Calculated properties

HfZr2BC in C2/c; r2SCAN+SOC; energy of formation -0.67 eV per atom